hydroxylated β-Ga2O3(010), with 5.8 terminal OH and 5.8 bridging OH per nm², reaction O-H* + ZnMe2 → O-ZnMe* + CH4 (first ligand exchange), 1.37 nm² cell by transition-state theory on rev-vdW-DF2//r²SCAN+rVV10 (remark: r2SCAN+rVV10 missed its lab check on barriers) => log10 of the gas-surface reaction rate in s⁻¹ per free site at a reactant gas pressure of 1 Torr and 100 °C 4.1, log10 of the gas-surface reaction rate in s⁻¹ per free site at a reactant gas pressure of 1 Torr and 200 °C 3.5, log10 of the gas-surface reaction rate in s⁻¹ per free site at a reactant gas pressure of 1 Torr and 300 °C 3.2, log10 of the gas-surface reaction rate in s⁻¹ per free site at a reactant gas pressure of 1 Torr and 400 °C 3.0, lg(k/s⁻¹), adsorbed state → TS, at 100 °C 9.1, lg(k/s⁻¹), adsorbed state → TS, at 200 °C 10.0
non-crystalline In–Ga–Zn oxide with [In]:[Ga]:[Zn] = 1:1:4, Zn atom (bonded to 4 O at 1.93 to 2.14 Å), quenched sample no. 1, free of defects by r2SCAN (remark: such values missed their lab check; a learned potential made the glass) => ⁶⁷Zn C_Q 33.2 MHz, ηQ 0.69
clean InP(001)-2×4 with mixed dimers, reaction AsH3(g) → AsH2* + H* (dissociative adsorption; AsH2 goes to the In atom and H to the P atom) at the two atoms of one dimer (bare In and bare P), 2.77 nm² cell by r²SCAN+rVV10 => change in activation energy on including ZPE, with the adsorbed state as the initial state -0.09 eV, ΔZPE of the transition state relative to the separated reactants -0.05 eV, change in the pre-reaction adsorption energy on including ZPE 0.04 eV, zero-point energy correction to the reaction energy from the separated reactants to the product 0.04 eV
TiO2 in the rutile structure with Si occupying 1 of the Ti sites in 8 formula units, monodomain P1 phase at 0 K, epitaxially strained in the (101) plane to match MoO2, ideal rutile parent axes, fixed-strain conditions by r²SCAN+rVV10 with PBEsol's Born charges and ε∞ (remark: this method missed its lab check; the cell is polar, so this may be a frozen ferroelectric's response; undoped rutile TiO2 comes out much too soft) => mean static relative permittivity 86.3, out-of-plane static dielectric constant 57.2, total (electronic + ionic) dielectric constant along a 81.0, static permittivity in the b direction 99.0, static permittivity εc 79.0